DFT results

DFT-LDA gives a rock-salt CdO(001) slab (d_slab = 21.2 Å) (remark: doubtful) an electron work function of 5.2 eV.
r2SCAN meta-GGA predicts that monoclinic Ti4Nb3MoFe4 (space group P2/m) has an E_f of 0.1 eV/atom.